{"compound": "aqueous [Hf(C6H6NO6)(OH)(H2O)3] complex", "system": "dodecahedral, singlet, ligand bound by 1 amine N and 3 carboxyl O; ligand, in any protonation state: nitrilotriacetate", "method": "ωB97M-V/SMD//B3LYP-D4 with 12 explicit outer waters", "total outer-water charge (IAO) [e]": 0.09}
{"compound": "WSi2", "space_group": "I4/mmm", "system": "interstitial W", "method": "r2SCAN", "remark": "not checked against measurements; its lowest form is W on Si's site plus Si interstitial; a lower path may exist", "migration volume in the basal plane [Å3]": 1.1, "harmonic TST attempt frequency (Vineyard) for basal-plane hops [THz]": 31, "magnitude of the imaginary frequency at the saddle point for basal-plane migration [THz]": 2.5}
{"compound": "amorphous In2O3 (a-In2O3)", "system": "O atom (bonded to 4 In; 2.60 Å from the defect) at an O vacancy holding one H (charge +1; as H on metal; the missing O was bonded to 4 In; nearest metals In at 2.0 Å, In at 2.1 Å, In at 2.2 Å, In at 2.9 Å and In at 3.5 Å)", "method": "r2SCAN", "remark": "not checked against measurements; a learned potential made the glass; without the cell's charged background, about 0.2 eV higher per unit of positive charge; with the core hole its sign may differ", "O 1s binding energy shift in the initial-state approximation, relative to the O mean in the pristine film [eV]": 0.47, "defect-induced initial-state shift in the O 1s binding energy of the same atom [eV]": 0.19}
{"compound": "cubic platinum (Pt)", "space_group": "Fm-3m, No. 225", "system": "V_Pt-mediated Pd_Pt diffusion, path: the lowest for long-range travel", "method": "PBEsol", "barrier height for migration [eV]": 1.36}
{"compound": "protonolysis reaction InCl3 + (CH3)3CNH2 → In((CH3)3CNH)Cl2 + HCl in the gas phase", "method": "collision-limit rate theory on r²SCAN-D4//ωB97X-D3(BJ)", "remark": "the same calculation in ωB97M-V missed its lab check on rates; no saddle was found, and the real rate may be far lower; the pair may be trapped as a complex", "log10 of an upper limit on the rate constant (cm³ molecule⁻¹ s⁻¹) at 100 °C in the high-pressure limit": -21.8, "log10 of an upper limit on the rate constant (cm³ molecule⁻¹ s⁻¹) at 200 °C in the high-pressure limit": -19.4, "log10 of an upper limit on the rate constant (cm³ molecule⁻¹ s⁻¹) at 300 °C in the high-pressure limit": -17.8, "log10 of an upper limit on the rate constant (cm³ molecule⁻¹ s⁻¹) at 400 °C in the high-pressure limit": -16.6}
{"compound": "clean NiSi(010) surface (indexed in Pnma with b as the shortest axis)", "system": "Hf atom (bonded to 4 N) of intact adsorbed Hf(NEtMe)4, adsorbed at a surface density of 0.44 × 10¹⁴ per cm²", "method": "RPBE ΔSCF on r²SCAN+rVV10 geometries", "remark": "not checked against measurements; the thin slab distorts; the surface is metastable, as it has a lower form; less sure for a transition metal in a compound", "core-level Hf 4f7/2 binding-energy shift (relative to Hf bonded to 4 N in gaseous Hf(NEtMe)4, after adding the adsorbate-free surface's work function) [eV]": 0.83}
{"compound": "InP(001)-2×2:H", "system": "neutral Cd atom on In's site, one H adsorbed on each dimer, 1.39 nm² slab cell", "method": "r²SCAN+rVV10", "remark": "this method missed its lab check", "segregation energy from the tenth atomic layer to the second atomic layer (negative if favourable) [eV]": -0.34, "segregation energy from the tenth atomic layer to the fourth atomic layer (negative if favourable) [eV]": -0.29, "segregation energy from the tenth atomic layer to the sixth atomic layer (negative if favourable) [eV]": -0.04, "segregation energy from the tenth atomic layer to the eighth atomic layer (negative if favourable) [eV]": -0.04}
{"compound": "amorphous In-Zn-O with In:Zn = 1:5", "system": "O atom (neighbours Zn at 1.95 Å (which has 4 O), Zn at 2.02 Å (4 O), Zn at 2.03 Å (4 O), Zn at 2.34 Å (3 O); 2.5 Å from the defect) at an O vacancy holding one H (charge -1; as H on metal; the missing O was bonded to 1 In and 3 Zn; nearest metals Zn at 1.7 Å, Zn at 1.9 Å, In at 2.1 Å, Zn at 2.6 Å and Zn at 2.9 Å)", "method": "HSE06 on r²SCAN geometries", "remark": "such values missed their lab check; a learned potential made the glass; it may ionize in a larger cell; metals trap two of the electrons, and in HSE06 such forms are almost never as stable as charge +1", "¹⁷O quadrupole coupling C_Q (eQV_zz/h) [MHz]": 4.86, "ηQ": 0.39}
{"compound": "Pca21-phase Hf0.5Zr0.5O2 doped with 6.25% Gd and 3.12% Ge (cation-site basis) and containing 1.56% compensating O vacancies (O-site basis)", "system": "unstressed, one Zr15Hf14Gd2GeO63 special quasi-random structure, single-domain, long axis labelled 1, positive 3 along the polarization relative to the fluorite parent phase", "method": "PBEsol", "remark": "not checked against measurements", "elastic stiffness coefficient c44 (Voigt notation) [GPa]": 66, "elastic stiffness coefficient c55 (Voigt notation) [GPa]": 61, "elastic stiffness coefficient c66 (Voigt notation) [GPa]": 104}
{"compound": "amorphous oxide with a metal composition of In:Ga:Zn = 3:2:1", "system": "O atom (neighbours Ga at 1.86 Å (which has 4 O), In at 2.16 Å (5 O), In at 2.46 Å (6 O); 2.06 Å from the defect) at an O vacancy (charge +2; the missing O was bonded to 2 In and 1 Ga; nearest metals Ga at 2.1 Å, In at 2.4 Å, In at 2.4 Å, In at 3.5 Å and Ga at 3.7 Å)", "method": "LAK ΔSCF on r²SCAN geometries", "remark": "not checked against measurements; a learned potential made the glass; without the cell's charged background, about 0.2 eV higher per unit of positive charge", "O 1s chemical shift in binding energy, referenced to the average of all O sites in the defect-free film [eV]": 0.17}
{"compound": "bare (111)-oriented aluminum surface", "system": "Co atom (in C6H5CoO; bonded to 6 C, and to 3 Al of the surface) of the adsorbed product of the step CoCp(CO)2 → Co(C5H5)(CO)* + CO*, adsorbed at a surface density of 0.91 × 10¹⁴ per cm²", "method": "r²SCAN ΔSCF on r²SCAN+rVV10 geometries", "remark": "its lab check passed, but had no case like this; its calibration, in a metal, may not carry over; the product may have lower forms; less sure for a transition metal in a compound", "Co 2p3/2 core-level binding energy (CLBE, Fermi-level reference, aligned to one measured peak) [eV]": 779.18}
{"compound": "bare TiN(100)", "system": "ordered monolayer of the thiol C11H22S (R-SH → RS* + ½ H2, R = undec-10-enyl), 3.74 molecules per nm², 1 per cell", "method": "rev-vdW-DF2", "remark": "this kind of calculation missed its lab check; such changes were mostly too negative", "work function difference (coated minus uncoated) [eV]": 1.14}
{"compound": "interstitial H near the interface of amorphous La2O3 on amorphous SiO2", "system": "5.3 Å into the amorphous La2O3 from interface 2, bonded to 1 O at charge +1, bonded to 3 La at charge -1, Fermi level at the VBM of amorphous La2O3, against H2 molecules", "method": "HISS", "remark": "one site in one model; not checked against measurements", "defect formation energy in charge state +1 [eV]": -3.89}
{"compound": "the first intermediate in the aqueous cleavage of the Ge-Ge bond of Ge(OGeH3)2(GeH3)-GeH3 (a cluster model of germanium under its native oxide) by F⁻", "system": "3 further explicit waters, etchant at 1 mol/L, direct path with no adduct; at this point: with the bond broken and a new group on the center", "method": "B3LYP-D4/C-PCM", "distance between the central Ge and the leaving Ge [angstrom]": 4.256, "length of the new Ge-F bond [angstrom]": 1.804, "new bond–leaving group bond angle [deg]": 164}
{"compound": "zinc-blende ZnS", "system": "point defect Ti_Zn", "method": "HSE06", "minimum Ti–S interatomic distance in charge state +2 [angstrom]": 2.28, "off-center displacement of Ti (charge state +2) [angstrom]": 0.05, "minimum Ti–S interatomic distance in charge state +1 [angstrom]": 2.35, "off-center displacement of Ti (charge state +1) [angstrom]": 0.06, "minimum Ti–S interatomic distance in charge state 0 [angstrom]": 2.42, "off-center displacement of Ti (charge state 0) [angstrom]": 0.03}
{"compound": "HZO (HfZrO4)", "space_group": "Pc, No. 7", "system": "H_i-La_Hf pair, polar orthorhombic phase, Hf and Zr in alternate (001) planes, charge +1, spin 1/2, about C1 symmetry, nucleus: Zr with 7 O at 2.02 to 2.30 Å, 4.01 Å from the atom with the most spin", "method": "r²SCAN on HSE06 geometries", "remark": "a lower, rearranged state exists; the isotropic part is numerically unsure by about 3 MHz; the isotropic part lacks core polarization; in a test radical the isotropic part was over 25% off the all-electron value", "a_iso(⁹¹Zr) [MHz]": -12.3}